crystal & space group & system & functional & remark & result \\
\hline
Co2RhNi3Mg6 & Immm & -1% biaxial strain in the (001) plane & HSE06 hybrid DFT & - & cell volume per atom 13.5 Å^3/atom \\
tetragonal YZr$_{2}$N$_{3}$ & I4/mmm, #139 & - & PET-MAD-S 1.6 (machine-learned potential) & without LO-TO splitting & top zone-centre optical mode 507 cm⁻¹ \\
orthorhombic Ga$_{3}$Al$_{2}$P$_{5}$ & Imm2, #44 & - & GW (G₀W₀@r2SCAN) & - & theoretical smallest valence-to-conduction band gap at the same k-point 2.353 eV \\
orthorhombic Au$_{3}$NbSe$_{2}$Te$_{2}$ & Cmm2, #35 & - & r2SCAN meta-GGA & without LO-TO splitting & top zone-centre optical mode 274 cm⁻¹ \\
TiTa2Ir & P42/mmc & - & r2SCAN meta-GGA & - & mean density of states in a window of roughly ±0.2 eV centred on E$_{F}$ 0.678 states/eV per atom \\
cubic GaY$_{2}$Ag & Fm-3m, #225 & using the MgY$_{2}$Ag cell parameters & DFT (PBEsol) & - & mean density of states in a window of roughly ±0.2 eV centred on E$_{F}$ 0.787 states/eV per atom; mean Fermi velocity ⟨v$_{F}$⟩ 2.575 10⁵ m/s \\
rhombohedral Pt$_{3}$SiGe$_{4}$ & R3m, #160 & - & HSE06 hybrid DFT & - & mean density of states in a window of roughly ±0.2 eV centred on E$_{F}$ 0.298 states/eV per atom \\
monoclinic HgZnSe$_{2}$ & Cm, #8 & at 4 GPa & DFT (PBEsol) & without LO-TO splitting & top zone-centre optical mode 242 cm⁻¹ \\